r2SCAN+U predicts that Ga2V3O8 (space group No. 12) has a largest atomic moment of 1.49 μB, a magnetisation of 0.00 T and a lead of parallel spins over the best other order of -2 meV per magnetic atom.